{"compound": "K4Cu2AsSb", "space_group": "Amm2, #38", "system": "ε_[100] = -2%, uniaxial", "method": "HSE06", "calculated smallest direct gap [eV]": 1.970, "hole mass (harmonic mean over directions) [m_e]": 1.445}
{"compound": "InGa3AlSb5", "space_group": "Cm", "system": "-1.5% uniaxial strain along [1-100]", "method": "r2SCAN", "calculated smallest direct gap [eV]": 0.209}